Computed values

* a-InGaZnO4 (low density, 5.24 g/cc), In atom (neighbours O at 2.12, 2.15, 2.16 and 2.25 Å; H at 1.86 Å; nearest metal Zn at 2.97 Å; 1.86 Å from the defect) at an O vacancy holding one H (charge +1; as H on metal; the missing O was bonded to 2 In and 1 Zn; nearest metals In at 2.0 Å, In at 2.1 Å, Zn at 2.2 Å, Zn at 3.1 Å and Ga at 3.2 Å): HSE06 on r²SCAN geometries (remark: such values missed their lab check, which had only other elements; a learned potential made the glass) ¹¹⁵In NMR quadrupolar coupling parameter C_Q 230 MHz, EFG tensor asymmetry 0.18